Simulation summary

crystal, case, functional, remark, lowest thermodynamically stable charge state [e]
β-silicon nitride, Si-site Gd (Gd_Si), r²SCAN with HSE06 band edges, a charge may not be stable; a further charge may be stable; the carriers may be the host's own; this method missed its lab check, -3
cubic lanthanum oxide, interstitial F atom (F_i), HSE, a lower state may be missing; this method missed its lab check, -1